Simulation summary

DFT (r2SCAN) run on TaSiN3 (space group P63/mmc) finished: calculated VBM–CBM gap = 0.00 eV
DFT (r2SCAN) run on Sr3BiO5 (space group P1) finished: calculated VBM–CBM gap = 2.25 eV
r²SCAN+rVV10 run on NbTeF2 (space group P-1) finished: calculated VBM–CBM gap = 0.13 eV
hybrid DFT (HSE06) run on Ba2NiPdO4 (space group P21/m) finished: calculated VBM–CBM gap = 3.33 eV
DFT (r2SCAN) run on W2CuSn (space group R-3m) finished: calculated VBM–CBM gap = 0.00 eV
r²SCAN0 run on Li2BaCl4 (space group I422) finished: calculated VBM–CBM gap = 7.57 eV
DFT (r2SCAN) run on Ag2AuF6 (space group P42/m) finished: calculated VBM–CBM gap = 0.42 eV
DFT (r2SCAN) run on SiAs2Se5 (space group C2/m) finished: calculated VBM–CBM gap = 1.14 eV